First-principles data

* hexagonal vanadium(III) nitride (VN) (P63/mmc, hexagonal): PBEsol density of electronic states g(E) within roughly 0.2 eV on either side of the Fermi level 0.385 states/eV per atom, ⟨v_F⟩ 2.833 10⁵ m/s
* trigonal SnTaTe6Ti (P3m1, trigonal), at a pressure of 4 GPa: PBE+D3(BJ) density of electronic states g(E) within roughly 0.2 eV on either side of the Fermi level 0.573 states/eV per atom